{"formula": "gaseous AlMe3(SMe2)⁻", "case": "doublet, in loosely held pieces, anion of: (dimethyl sulfide)trimethylaluminium", "xc": "ωB97X-D3(BJ)", "shortest Al–C interatomic distance [Å]": 2.003, "aluminum–sulfur distance [Å]": 2.311}
{"formula": "gaseous AlMe3(AsH3)⁺", "case": "doublet, cation of: (arsine)trimethylaluminium", "xc": "ωB97X-D3(BJ)", "shortest Al–C bond length (central atom to ligand) [Å]": 1.930, "center-to-ligand d_max(Al–C) [Å]": 2.339, "aluminum–arsenic distance [Å]": 2.569, "smallest angle between Al–As and Al–C bonds at the same Al atom [degrees]": 97, "largest As–Al–C bond angle [degrees]": 106, "smallest C–Al–C bond angle [degrees]": 100}
{"formula": "gaseous AlMe2(nPr)⁻", "case": "doublet, anion of: dimethyl(propyl)aluminium", "xc": "ωB97X-D3(BJ)", "remark": "the ion is at best metastable", "shortest Al–C bond length (central atom to ligand) [Å]": 2.013, "center-to-ligand d_max(Al–C) [Å]": 2.019, "smallest C–Al–C bond angle [degrees]": 110, "θ_max(C–Al–C) [degrees]": 111}
{"formula": "gaseous AlMeCl2(CO)", "xc": "PBE0-D3(BJ)", "shortest Al–C bond distance between the central atom and a ligand [Å]": 1.933, "maximum centre–ligand Al–C bond distance [Å]": 2.211, "R(Al-Cl), central atom-ligand [Å]": 2.117, "IAO net atomic charge on the central aluminum atom [e]": 0.96, "QTAIM atomic charge q(Al) at the central atom [e]": 2.38}